Simulation summary

When Cu2GaAlTe2Se2 in C2 is calculated with r2SCAN (remark: without LO-TO splitting), the highest-frequency Γ mode without LO–TO splitting is 329 cm^-1.

When YZrGe in P4/nmm, No. 129 is calculated with PET-OMat-S (machine-learned potential) (remark: without LO-TO splitting), the highest-frequency Γ mode without LO–TO splitting is 226 cm^-1.

We ran BEEF-vdW on WNi2 in P6/mmm (remark: without LO-TO splitting) and found that its highest-frequency Γ mode without LO–TO splitting is 312 cm^-1.

When Tl₂ZnGeS₄ in I-42m, No. 121 (using the Tl₂CdGeS₄ cell parameters) is calculated with PBEsol (remark: without LO-TO splitting), the highest-frequency Γ mode without LO–TO splitting is 371 cm^-1.

We ran PET-OMAD-S (machine-learned potential) on ordered HfTa₁.₅Nb₀.₅N₃ in P-6m2, No. 187 (remark: without LO-TO splitting) and found that its highest-frequency Γ mode without LO–TO splitting is 646 cm^-1.

We ran LDA on Al₄NAs₂P in R3m, No. 160 (remark: without LO-TO splitting) and found that its highest-frequency Γ mode without LO–TO splitting is 680 cm^-1.

When Ge₅Pb₃C₆ in Cm, No. 8 is calculated with PET-MAD-S 1.6 (machine-learned potential) (remark: without LO-TO splitting), the highest-frequency Γ mode without LO–TO splitting is 1659 cm^-1.

We ran r2SCAN on ordered MgSe₀.₅Te₀.₅ in R-3m, No. 166 (-0.5% strain applied along the [1-100] axis) (remark: without LO-TO splitting) and found that its highest-frequency Γ mode without LO–TO splitting is 309 cm^-1.

We ran r2SCAN on CsCl-type MnPd (remark: not the ground state; without LO-TO splitting) and found that its highest-frequency Γ mode without LO–TO splitting is 204 cm^-1.

When ordered In₀.₅Ga₀.₅BN₂ in Amm2, No. 38 (+3.6% strain applied along the [010] axis) is calculated with PBEsol (remark: without LO-TO splitting), the highest-frequency Γ mode without LO–TO splitting is 911 cm^-1.

When La3Sb2Te in P-3m1 is calculated with PBEsol (remark: without LO-TO splitting), the highest-frequency Γ mode without LO–TO splitting is 148 cm^-1.

When MgZn4S3Se2 in R3m is calculated with r2SCAN (remark: without LO-TO splitting), the highest-frequency Γ mode without LO–TO splitting is 385 cm^-1.

When AlBiO₃ in C2/m, No. 12 ((001) biaxial strain, ε = +2%) is calculated with HSE06 (remark: without LO-TO splitting), the highest-frequency Γ mode without LO–TO splitting is 654 cm^-1.

When CsZnTlCl₄ in I4mm, No. 107 is calculated with r2SCAN (remark: without LO-TO splitting), the highest-frequency Γ mode without LO–TO splitting is 244 cm^-1.

We ran r2SCAN on ZnIn2Se4 in P-42m (-2% biaxial strain in the (001) plane) (remark: without LO-TO splitting) and found that its highest-frequency Γ mode without LO–TO splitting is 221 cm^-1.

We ran PBEsol on SrAuGa₃ in I4mm, No. 107 (remark: without LO-TO splitting) and found that its highest-frequency Γ mode without LO–TO splitting is 202 cm^-1.

We ran r2SCAN on ordered Si₀.₇₅Ge₀.₂₅O₂ in Pmmm, No. 47 (remark: without LO-TO splitting) and found that its highest-frequency Γ mode without LO–TO splitting is 946 cm^-1.

We ran r²SCAN+D3(BJ) on ordered In₀.₅Ga₀.₅Te in P3m1, No. 156 ((0001) biaxial strain, ε = +1.2%) (remark: without LO-TO splitting) and found that its highest-frequency Γ mode without LO–TO splitting is 245 cm^-1.

When BaFeO₃ in Pm-3m, No. 221 ((001) biaxial strain, ε = -2.25%) is calculated with PET-OMat-S (machine-learned potential) (remark: without LO-TO splitting), the highest-frequency Γ mode without LO–TO splitting is 473 cm^-1.

We ran PET-OMAD-S (machine-learned potential) on Au₂AgAl in Cmmm, No. 65 (remark: without LO-TO splitting) and found that its highest-frequency Γ mode without LO–TO splitting is 198 cm^-1.

When PNO in Cc, No. 9 ((001) biaxial strain, ε = -1.5%) is calculated with r2SCAN (remark: without LO-TO splitting), the highest-frequency Γ mode without LO–TO splitting is 1315 cm^-1.

We ran PET-OMat-S (machine-learned potential) on YSH in P63/mmc (-2% biaxial strain in the (11-20) plane) (remark: without LO-TO splitting) and found that its highest-frequency Γ mode without LO–TO splitting is 1226 cm^-1.

When high-temperature Ru₂Ge₃ (at 12 GPa) is calculated with PBEsol (remark: without LO-TO splitting), the highest-frequency Γ mode without LO–TO splitting is 371 cm^-1.

When ordered In₀.₂₅Al₀.₇₅P₀.₇₅As₀.₂₅ in Pmm2, No. 25 ((001) biaxial strain, ε = +1.5%) is calculated with PBEsol (remark: without LO-TO splitting), the highest-frequency Γ mode without LO–TO splitting is 426 cm^-1.

In the lab, Se (trigonal selenium, P3121) shows a highest zone-centre phonon of 237 cm⁻¹ (single crystal, A1, Raman). We ran PET-OMat-S+D3(BJ) (machine-learned potential) on Se in C2/m (remark: without LO-TO splitting) and found that its highest-frequency Γ mode without LO–TO splitting is 364 cm^-1.

When rock salt ScSe ((110) biaxial strain, ε = -0.75%) is calculated with LDA (remark: without LO-TO splitting), the highest-frequency Γ mode without LO–TO splitting is 271 cm^-1.

We ran HISS on HfZr₂Pd in P4/mmm, No. 123 (remark: without LO-TO splitting) and found that its highest-frequency Γ mode without LO–TO splitting is 176 cm^-1.

We ran PBEsol on AlNiCu₄ in P4/mmm, No. 123 (remark: doubtful: it relaxed to a cell whose proportions differ from the given one's by over 8%; without LO-TO splitting) and found that its highest-frequency Γ mode without LO–TO splitting is 310 cm^-1.

We ran r²SCAN+D3(BJ)-ATM on K₄AgCl₅ in R-3m, No. 166 (remark: without LO-TO splitting) and found that its highest-frequency Γ mode without LO–TO splitting is 218 cm^-1.

When Cs4TlI4Cl in I4 (-0.8% uniaxial strain along [100]) is calculated with PBEsol (remark: without LO-TO splitting), the highest-frequency Γ mode without LO–TO splitting is 110 cm^-1.

We ran PBEsol on Ti₂MoAu in P4/mmm, No. 123 (remark: without LO-TO splitting) and found that its highest-frequency Γ mode without LO–TO splitting is 310 cm^-1.

We ran MACE-MPA-0 (machine-learned potential) on ordered Ga₀.₂₅Sc₀.₂₅In₀.₅N in Cm, No. 8 (remark: without LO-TO splitting) and found that its highest-frequency Γ mode without LO–TO splitting is 551 cm^-1.